Formula	Space group	Functional	Result
ordered Mg0.5Cd0.5Pt	P4/mmm, no. 123	r2SCAN	plasma energy in r2SCAN 7.13 eV; resistivity at 300 K of a square wire 8 nm wide in r2SCAN 14.9 μΩ cm; phonon-limited resistivity at 77 K by Ziman's formula in r2SCAN 0.76 μΩ cm; rise of the phonon-limited resistivity with temperature at 300 K in r2SCAN 0.35 % per K; Drude lifetime of the electrons at 300 K in r2SCAN 25.7 fs; ratio of the highest to the lowest resistivity by direction 1.35
LaNiZn	P-62m, no. 189	r2SCAN	plasma energy in r2SCAN 3.62 eV; resistivity at 300 K of a square wire 8 nm wide in r2SCAN 58.1 μΩ cm; phonon-limited resistivity at 77 K by Ziman's formula in r2SCAN 15.34 μΩ cm; rise of the phonon-limited resistivity with temperature at 300 K in r2SCAN 0.343 % per K; Drude lifetime of the electrons at 300 K in r2SCAN 5.1 fs; ratio of the highest to the lowest resistivity by direction 1.78
Au5Ca	F-43m, no. 216	r2SCAN	plasma energy in r2SCAN 4.53 eV; phonon-limited resistivity at 77 K by Ziman's formula in r2SCAN 7.45 μΩ cm; rise of the phonon-limited resistivity with temperature at 300 K in r2SCAN 0.34 % per K; Drude lifetime of the electrons at 300 K 7.7 fs; ratio of the highest to the lowest resistivity by direction in r2SCAN 1; phonon-limited resistivity at 300 K along the best direction in r2SCAN 31.14 μΩ cm
NiSb4Y2	P-4m2, no. 115	r2SCAN	plasma energy in r2SCAN 3.91 eV; resistivity at 300 K of a square wire 8 nm wide in r2SCAN 37.6 μΩ cm; phonon-limited resistivity at 77 K by Ziman's formula in r2SCAN 5.48 μΩ cm; rise of the phonon-limited resistivity with temperature at 300 K in r2SCAN 0.35 % per K; Drude lifetime of the electrons at 300 K in r2SCAN 10.8 fs; ratio of the highest to the lowest resistivity by direction 8.00
GaYb	Pm-3m, no. 221	r2SCAN	plasma energy in r2SCAN 4.64 eV; resistivity at 300 K of a square wire 8 nm wide in r2SCAN 24.3 μΩ cm; phonon-limited resistivity at 77 K by Ziman's formula 3.07 μΩ cm; rise of the phonon-limited resistivity with temperature at 300 K in r2SCAN 0.346 % per K; Drude lifetime of the electrons at 300 K in r2SCAN 14.9 fs; ratio of the highest to the lowest resistivity by direction in r2SCAN 1
CoTe2Tl	P-3m1, no. 164	r2SCAN	plasma energy in r2SCAN 2.65 eV; resistivity at 300 K of a square wire 8 nm wide in r2SCAN 81.2 μΩ cm; phonon-limited resistivity at 77 K by Ziman's formula in r2SCAN 10.59 μΩ cm; rise of the phonon-limited resistivity with temperature at 300 K in r2SCAN 0.35 % per K; Drude lifetime of the electrons at 300 K 13.8 fs; ratio of the highest to the lowest resistivity by direction in r2SCAN 1.29
As2LaPd2	I4/mmm, no. 139	r2SCAN	plasma energy in r2SCAN 4.14 eV; resistivity at 300 K of a square wire 8 nm wide in r2SCAN 44.7 μΩ cm; phonon-limited resistivity at 77 K by Ziman's formula in r2SCAN 9.02 μΩ cm; rise of the phonon-limited resistivity with temperature at 300 K in r2SCAN 0.34 % per K; Drude lifetime of the electrons at 300 K in r2SCAN 6.9 fs; ratio of the highest to the lowest resistivity by direction 1.67
KSn2	P63/mmc	r2SCAN	plasma energy in r2SCAN 5.11 eV; resistivity at 300 K of a square wire 8 nm wide in r2SCAN 54.1 μΩ cm; phonon-limited resistivity at 77 K by Ziman's formula 9.47 μΩ cm; rise of the phonon-limited resistivity with temperature at 300 K in r2SCAN 0.34 % per K; Drude lifetime of the electrons at 300 K in r2SCAN 4.5 fs; ratio of the highest to the lowest resistivity by direction in r2SCAN 1.17
ordered Mg1.5Hg0.5Rh	P4/mmm, no. 123	r2SCAN	plasma energy in r2SCAN 5.21 eV; resistivity at 300 K of a square wire 8 nm wide in r2SCAN 20.8 μΩ cm; phonon-limited resistivity at 77 K by Ziman's formula in r2SCAN 1.43 μΩ cm; rise of the phonon-limited resistivity with temperature at 300 K 0.35 % per K; Drude lifetime of the electrons at 300 K in r2SCAN 23.7 fs; ratio of the highest to the lowest resistivity by direction in r2SCAN 1.39
Ce2N3Ru	Immm, no. 71	r2SCAN	plasma energy in r2SCAN 3.36 eV; resistivity at 300 K of a square wire 8 nm wide in r2SCAN 10.3 μΩ cm; phonon-limited resistivity at 77 K by Ziman's formula in r2SCAN 2.51 μΩ cm; rise of the phonon-limited resistivity with temperature at 300 K 0.40 % per K; Drude lifetime of the electrons at 300 K in r2SCAN 21.6 fs; ratio of the highest to the lowest resistivity by direction in r2SCAN 67.25
BaZnSi	P63/mmc	r2SCAN	plasma energy in r2SCAN 2.11 eV; resistivity at 300 K of a square wire 8 nm wide in r2SCAN 86.7 μΩ cm; phonon-limited resistivity at 77 K by Ziman's formula in r2SCAN 9.56 μΩ cm; rise of the phonon-limited resistivity with temperature at 300 K in r2SCAN 0.36 % per K; Drude lifetime of the electrons at 300 K in r2SCAN 18.2 fs; ratio of the highest to the lowest resistivity by direction in r2SCAN 2.91
GeH2RhY	P63/mmc, no. 194	r2SCAN	plasma energy in r2SCAN 4.79 eV; resistivity at 300 K of a square wire 8 nm wide in r2SCAN 46.0 μΩ cm; phonon-limited resistivity at 77 K by Ziman's formula in r2SCAN 7.03 μΩ cm; rise of the phonon-limited resistivity with temperature at 300 K 0.369 % per K; Drude lifetime of the electrons at 300 K in r2SCAN 5.4 fs; ratio of the highest to the lowest resistivity by direction in r2SCAN 1.58
CuNiSb2	P-3m1, no. 164	r2SCAN	plasma energy in r2SCAN 6.23 eV; resistivity at 300 K of a square wire 8 nm wide in r2SCAN 20.5 μΩ cm; phonon-limited resistivity at 77 K by Ziman's formula in r2SCAN 1.69 μΩ cm; rise of the phonon-limited resistivity with temperature at 300 K in r2SCAN 0.35 % per K; Drude lifetime of the electrons at 300 K in r2SCAN 13.6 fs; ratio of the highest to the lowest resistivity by direction 1.71
Li5BCH2	P-6m2	r2SCAN	plasma energy in r2SCAN 3.94 eV; resistivity at 300 K of a square wire 8 nm wide in r2SCAN 24.0 μΩ cm; phonon-limited resistivity at 77 K by Ziman's formula in r2SCAN 1.51 μΩ cm; rise of the phonon-limited resistivity with temperature at 300 K 0.45 % per K; Drude lifetime of the electrons at 300 K in r2SCAN 16.5 fs; ratio of the highest to the lowest resistivity by direction in r2SCAN 60.36
AlNaSi	P4/nmm, no. 129	r2SCAN	plasma energy in r2SCAN 1.62 eV; phonon-limited resistivity at 77 K by Ziman's formula in r2SCAN 18.04 μΩ cm; rise of the phonon-limited resistivity with temperature at 300 K in r2SCAN 0.38 % per K; Drude lifetime of the electrons at 300 K in r2SCAN 13.4 fs; ratio of the highest to the lowest resistivity by direction 31.46; phonon-limited resistivity at 300 K along the best direction 94.05 μΩ cm
Pt2Ga3	P-3m1	r2SCAN	plasma energy in r2SCAN 5.43 eV; resistivity at 300 K of a square wire 8 nm wide in r2SCAN 32.1 μΩ cm; phonon-limited resistivity at 77 K by Ziman's formula in r2SCAN 4.72 μΩ cm; rise of the phonon-limited resistivity with temperature at 300 K in r2SCAN 0.344 % per K; Drude lifetime of the electrons at 300 K in r2SCAN 7.4 fs; ratio of the highest to the lowest resistivity by direction in r2SCAN 2.24
AsIrLa	I41md, no. 109	r2SCAN	plasma energy in r2SCAN 3.06 eV; resistivity at 300 K of a square wire 8 nm wide in r2SCAN 123.9 μΩ cm; phonon-limited resistivity at 77 K by Ziman's formula in r2SCAN 23.95 μΩ cm; rise of the phonon-limited resistivity with temperature at 300 K in r2SCAN 0.34 % per K; Drude lifetime of the electrons at 300 K in r2SCAN 4.6 fs; ratio of the highest to the lowest resistivity by direction in r2SCAN 1.11
Ca2Pt7AlP3	I-4m2	r2SCAN	plasma energy in r2SCAN 2.44 eV; resistivity at 300 K of a square wire 8 nm wide in r2SCAN 81.9 μΩ cm; phonon-limited resistivity at 77 K by Ziman's formula in r2SCAN 16.66 μΩ cm; rise of the phonon-limited resistivity with temperature at 300 K in r2SCAN 0.357 % per K; Drude lifetime of the electrons at 300 K in r2SCAN 9.5 fs; ratio of the highest to the lowest resistivity by direction 8.31
InRuY2	P4/mmm, no. 123	r2SCAN	plasma energy in r2SCAN 4.37 eV; resistivity at 300 K of a square wire 8 nm wide in r2SCAN 20.7 μΩ cm; phonon-limited resistivity at 77 K by Ziman's formula in r2SCAN 3.92 μΩ cm; rise of the phonon-limited resistivity with temperature at 300 K in r2SCAN 0.35 % per K; Drude lifetime of the electrons at 300 K in r2SCAN 13.3 fs; ratio of the highest to the lowest resistivity by direction in r2SCAN 2.01
AcSi3	P63/mmc	r2SCAN	plasma energy in r2SCAN 6.01 eV; resistivity at 300 K of a square wire 8 nm wide in r2SCAN 14.5 μΩ cm; phonon-limited resistivity at 77 K by Ziman's formula in r2SCAN 3.42 μΩ cm; rise of the phonon-limited resistivity with temperature at 300 K in r2SCAN 0.372 % per K; Drude lifetime of the electrons at 300 K in r2SCAN 5.7 fs; ratio of the highest to the lowest resistivity by direction in r2SCAN 4.42
Heusler Pd2ScSn	Fm-3m, no. 225	r2SCAN	plasma energy in r2SCAN 4.53 eV; resistivity at 300 K of a square wire 8 nm wide in r2SCAN 64.3 μΩ cm; phonon-limited resistivity at 77 K by Ziman's formula in r2SCAN 10.73 μΩ cm; rise of the phonon-limited resistivity with temperature at 300 K in r2SCAN 0.34 % per K; Drude lifetime of the electrons at 300 K in r2SCAN 5.0 fs; ratio of the highest to the lowest resistivity by direction in r2SCAN 1
B4TiY	P6/mmm, no. 191	r2SCAN	plasma energy in r2SCAN 5.37 eV; resistivity at 300 K of a square wire 8 nm wide in r2SCAN 18.1 μΩ cm; phonon-limited resistivity at 77 K by Ziman's formula in r2SCAN 0.40 μΩ cm; rise of the phonon-limited resistivity with temperature at 300 K 0.51 % per K; Drude lifetime of the electrons at 300 K in r2SCAN 20.8 fs; ratio of the highest to the lowest resistivity by direction in r2SCAN 1.53
famatinite-type Cu3SbSe4	-	r2SCAN	plasma energy in r2SCAN 1.79 eV; resistivity at 300 K of a square wire 8 nm wide in r2SCAN 116.9 μΩ cm; phonon-limited resistivity at 77 K by Ziman's formula in r2SCAN 14.20 μΩ cm; rise of the phonon-limited resistivity with temperature at 300 K in r2SCAN 0.35 % per K; Drude lifetime of the electrons at 300 K in r2SCAN 20.4 fs; ratio of the highest to the lowest resistivity by direction in r2SCAN 1.49
BeLi2Si	P63/mmc, no. 194	r2SCAN	plasma energy in r2SCAN 2.59 eV; resistivity at 300 K of a square wire 8 nm wide in r2SCAN 53.6 μΩ cm; phonon-limited resistivity at 77 K by Ziman's formula in r2SCAN 1.43 μΩ cm; rise of the phonon-limited resistivity with temperature at 300 K in r2SCAN 0.49 % per K; Drude lifetime of the electrons at 300 K in r2SCAN 27.9 fs; ratio of the highest to the lowest resistivity by direction 3.86